First-principles data

GW (G0W0 from r2SCAN) predicts that tetragonal NaLiTe (sodium lithium telluride) in P4/nmm has a calculated electronic band gap of 3.75 eV.

GFN1-xTB (tight binding) gives Ti3Se4 in P63/m (remark: doubtful: it relaxed to a cell whose proportions differ from the given one's by over 8%) a density of electronic states g(E) within roughly 0.4 eV on either side of the Fermi level of 2.861 states/eV per atom.

HSE06 hybrid DFT predicts that orthorhombic V3WIr4 intermetallic in Imm2 has a heat of formation of -0.58 eV per atom.

DFT-LDA predicts that monoclinic Cs2Li3I5 (cesium lithium iodide) in C2/m (remark: doubtful: it includes the strain energy of another functional's geometry) has a heat of formation of -1.76 eV per atom.